Calculated properties

Compound  Space group  Method  Result
rhombohedral Ca4HgSn2  R-3m, rhombohedral  DFT (r2SCAN)  V_zz at the Hg nucleus 2.47 ×10²¹ V/m²; mercury electric field gradient (EFG) asymmetry parameter 0.00; absolute value of the nuclear quadrupole coupling constant of mercury 23.1 MHz; position of the highest-frequency peak in the mercury NQR spectrum 11.6 MHz
Ba2Au4Ge5  Fmmm  DFT (r2SCAN)  V_zz at the Au nucleus -13.6 ×10²¹ V/m²; gold electric field gradient (EFG) asymmetry parameter 0.83
triclinic Sr2NiIrO6  P1, triclinic  r²SCAN+U  V_zz at the Ir nucleus 1.49 ×10²¹ V/m²; iridium electric field gradient (EFG) asymmetry parameter 0.54
CaPtCu  Imma  DFT (r2SCAN)  V_zz at the Pt nucleus -34.7 ×10²¹ V/m²; platinum electric field gradient (EFG) asymmetry parameter 0.36
orthorhombic La4SbAs2  Cmcm, orthorhombic  r²SCAN+rVV10  V_zz at the Sb nucleus 9.62 ×10²¹ V/m²; antimony electric field gradient (EFG) asymmetry parameter 0.84; absolute value of the nuclear quadrupole coupling constant of antimony 126 MHz; position of the highest-frequency peak in the antimony NQR spectrum 34.3 MHz; V_zz at the As nucleus -1.33 ×10²¹ V/m²; arsenic electric field gradient (EFG) asymmetry parameter 0.80
CoSb2-type IrN2  -  DFT (r2SCAN)  V_zz at the Ir nucleus -27.8 ×10²¹ V/m²; iridium electric field gradient (EFG) asymmetry parameter 0.66; absolute value of the nuclear quadrupole coupling constant of iridium 548 MHz; position of the highest-frequency peak in the iridium NQR spectrum 293 MHz
tetragonal Ba2SrCaNi  P4/mmm, tetragonal  DFT (r2SCAN)  V_zz at the Ni nucleus -2.08 ×10²¹ V/m²; nickel electric field gradient (EFG) asymmetry parameter 0.00; absolute value of the nuclear quadrupole coupling constant of nickel 8.13 MHz; position of the highest-frequency peak in the nickel NQR spectrum 4.07 MHz
Ba2PtAu3Sb4  P-4m2  r²SCAN+rVV10  V_zz at the Pt nucleus -3.39 ×10²¹ V/m²; platinum electric field gradient (EFG) asymmetry parameter 0.00
monoclinic Ca4MgAu  C2/c, monoclinic  DFT (r2SCAN)  V_zz at the Au nucleus 5.12 ×10²¹ V/m²; gold electric field gradient (EFG) asymmetry parameter 0.41
orthorhombic AuSc7S5  Cmcm, orthorhombic  DFT (r2SCAN)  V_zz at the Au nucleus -18.6 ×10²¹ V/m²; gold electric field gradient (EFG) asymmetry parameter 0.84; absolute value of the nuclear quadrupole coupling constant of gold 246 MHz; position of the highest-frequency peak in the gold NQR spectrum 137 MHz
tetragonal Sr2Rh3IrGa4  P-4m2, tetragonal  DFT (r2SCAN)  V_zz at the Ir nucleus 25.4 ×10²¹ V/m²; iridium electric field gradient (EFG) asymmetry parameter 0.00
tetragonal Cs2NbAt2Br4  I4/mmm, tetragonal  r²SCAN+rVV10  V_zz at the Cs nucleus 2.27 ×10²¹ V/m²; cesium electric field gradient (EFG) asymmetry parameter 0.58; absolute value of the nuclear quadrupole coupling constant of cesium 0.188 MHz; position of the highest-frequency peak in the cesium NQR spectrum 0.039 MHz; V_zz at the Nb nucleus 11.1 ×10²¹ V/m²; niobium electric field gradient (EFG) asymmetry parameter 0.39
La8FeRh2  C2/m  DFT (r2SCAN)  V_zz at the Fe nucleus -4.63 ×10²¹ V/m²; iron electric field gradient (EFG) asymmetry parameter 0.25; V_zz at the Rh nucleus -15.0 ×10²¹ V/m²; rhodium electric field gradient (EFG) asymmetry parameter 0.52
orthorhombic AuClF2  Pnna, orthorhombic  r²SCAN+rVV10  V_zz at the Au nucleus -11.0 ×10²¹ V/m²; gold electric field gradient (EFG) asymmetry parameter 0.03; absolute value of the nuclear quadrupole coupling constant of gold 145 MHz; position of the highest-frequency peak in the gold NQR spectrum 72.8 MHz
V2Co2Pt  P4/mbm  DFT (r2SCAN)  V_zz at the Pt nucleus 2.80 ×10²¹ V/m²; platinum electric field gradient (EFG) asymmetry parameter 0.00
monoclinic Rh3IrPt4  C2/m, monoclinic  DFT (r2SCAN)  V_zz at the Ir nucleus 1.11 ×10²¹ V/m²; iridium electric field gradient (EFG) asymmetry parameter 0.56; absolute value of the nuclear quadrupole coupling constant of iridium 22.0 MHz; position of the highest-frequency peak in the iridium NQR spectrum 11.5 MHz
monoclinic Y2AuGe  P2_1/m, monoclinic  DFT (r2SCAN)  V_zz at the Au nucleus -14.8 ×10²¹ V/m²; gold electric field gradient (EFG) asymmetry parameter 0.85; absolute value of the nuclear quadrupole coupling constant of gold 196 MHz; position of the highest-frequency peak in the gold NQR spectrum 109 MHz
Sc7Ir2Se2  Imm2  DFT (r2SCAN)  V_zz at the Ir nucleus 34.6 ×10²¹ V/m²; iridium electric field gradient (EFG) asymmetry parameter 0.95; absolute value of the nuclear quadrupole coupling constant of iridium 682 MHz; position of the highest-frequency peak in the iridium NQR spectrum 389 MHz
orthorhombic Mg3NiIr2  Cmmm, orthorhombic  DFT (r2SCAN)  V_zz at the Ir nucleus -3.98 ×10²¹ V/m²; iridium electric field gradient (EFG) asymmetry parameter 0.17
Ce2IrPdGe4  Amm2  DFT (r2SCAN)  V_zz at the Ir nucleus -4.82 ×10²¹ V/m²; iridium electric field gradient (EFG) asymmetry parameter 0.65; absolute value of the nuclear quadrupole coupling constant of iridium 95.2 MHz; position of the highest-frequency peak in the iridium NQR spectrum 50.8 MHz; palladium electric field gradient (EFG) asymmetry parameter 0.13
monoclinic Cs3AuIBr  P2_1/m, monoclinic  r²SCAN+rVV10  V_zz at the Au nucleus 23.1 ×10²¹ V/m²; gold electric field gradient (EFG) asymmetry parameter 0.97; absolute value of the nuclear quadrupole coupling constant of gold 305 MHz; position of the highest-frequency peak in the gold NQR spectrum 175 MHz
PbNpOsO6  P-31c  r²SCAN+U  V_zz at the Os nucleus -3.79 ×10²¹ V/m²; osmium electric field gradient (EFG) asymmetry parameter 0.62; absolute value of the nuclear quadrupole coupling constant of osmium 78.8 MHz; position of the highest-frequency peak in the osmium NQR spectrum 41.9 MHz
Pt2AuBi8  C2/m  r²SCAN+rVV10  V_zz at the Pt nucleus -8.39 ×10²¹ V/m²; platinum electric field gradient (EFG) asymmetry parameter 0.55; V_zz at the Au nucleus -22.0 ×10²¹ V/m²; gold electric field gradient (EFG) asymmetry parameter 0.26; absolute value of the nuclear quadrupole coupling constant of gold 291 MHz; position of the highest-frequency peak in the gold NQR spectrum 147 MHz
tetragonal LaRh2PtB  P4/mmm, tetragonal  DFT (r2SCAN)  V_zz at the Pt nucleus -23.2 ×10²¹ V/m²; platinum electric field gradient (EFG) asymmetry parameter 0.00; V_zz at the B nucleus -0.10 ×10²¹ V/m²; absolute value of the nuclear quadrupole coupling constant of boron 0.095 MHz; position of the highest-frequency peak in the boron NQR spectrum 0.048 MHz
tetragonal LaPdPtSb2  P4/nmm, tetragonal  DFT (r2SCAN)  V_zz at the Pt nucleus -5.63 ×10²¹ V/m²; platinum electric field gradient (EFG) asymmetry parameter 0.00
Sc2MgPt  P4/mmm  DFT (r2SCAN)  V_zz at the Pt nucleus -13.3 ×10²¹ V/m²; platinum electric field gradient (EFG) asymmetry parameter 0.00
tetragonal MnFe2Pt  I4/mmm, tetragonal  DFT (r2SCAN)  V_zz at the Pt nucleus -18.5 ×10²¹ V/m²; platinum electric field gradient (EFG) asymmetry parameter 0.00
monoclinic LaAu(CO3)2  C2/c, monoclinic  DFT (r2SCAN)  V_zz at the Au nucleus -33.9 ×10²¹ V/m²; gold electric field gradient (EFG) asymmetry parameter 0.16
rhombohedral YCuAu4Zn2  R-3m, rhombohedral  DFT (r2SCAN)  V_zz at the Y nucleus -0.17 ×10²¹ V/m²
La4Ni3Au  Pmm2  DFT (r2SCAN)  V_zz at the Au nucleus 24.1 ×10²¹ V/m²; gold electric field gradient (EFG) asymmetry parameter 0.37; absolute value of the nuclear quadrupole coupling constant of gold 318 MHz; position of the highest-frequency peak in the gold NQR spectrum 163 MHz
orthorhombic Cr2IrB2  Immm, orthorhombic  DFT (r2SCAN)  V_zz at the Ir nucleus -17.1 ×10²¹ V/m²; iridium electric field gradient (EFG) asymmetry parameter 0.72
tetragonal La4Fe3IrSi4  P-4m2, tetragonal  DFT (r2SCAN)  V_zz at the Ir nucleus 1.92 ×10²¹ V/m²; iridium electric field gradient (EFG) asymmetry parameter 0.77; absolute value of the nuclear quadrupole coupling constant of iridium 37.8 MHz; position of the highest-frequency peak in the iridium NQR spectrum 20.7 MHz